Computed values

Within PBE, CoAg in P6̄m2 (-3% uniaxial strain along [11-20]) is found to have a lattice constant a of 2.718 Å, a lattice constant c of 4.621 Å, a density of 9.587 g/cm³, a mean distance to the nearest neighbour of 2.628 Å, a shortest distance from Co to its first shell of neighbours of 2.628 Å and a longest distance from Co to its first shell of neighbours of 2.790 Å.
Within AM05, ordered MgHf₀.₅Ti₀.₅O₃ in Fm3̄m is found to have a volume of 12.1 Å³ per atom.